Calculated properties

Formula  Space group  Theory  Real part of the relative permittivity at 633 nm  Imaginary part of the relative permittivity at 633 nm
ScAuSi  Pnma  r2SCAN  8.5  26
AlAuSc  P-62m  r2SCAN  -1.2  19
Cu$_3$Sn$_4$  C2/m  r2SCAN  -25  24
MgAg2Ge  P4/mmm  r2SCAN  -7.9  19